DFT results

[HSE06+D3] monoclinic AlAs8Cs8Ga3Li4 (C2): calculated energy band gap = 1.8 eV
[DFT-HSE06] monoclinic As4O16ScTl3 (C2/m): calculated energy band gap = 2.8 eV
[DFT-r2SCAN] rhombohedral C6Ca2Ta5 (R-3m): calculated energy band gap = 0.0 eV
[DFT-r2SCAN] cubic Rh (P4132): calculated energy band gap = 0.0 eV; vs experiment: Rh (phase not stated): band gap 0 eV (a metal, no gap)
[DFT-r2SCAN] hexagonal BCoNi3Y (P6/mmm): calculated energy band gap = 0.0 eV
[DFT-r2SCAN] Co5Ga4Ge (P212121): calculated energy band gap = 0.0 eV
[r2SCAN+U+rVV10] ThTaMoO6 (Pna21): calculated energy band gap = 3.0 eV
[G0W0 with spin-orbit coupling] orthorhombic BeCdTe2 (Pna21): calculated energy band gap = 2.8 eV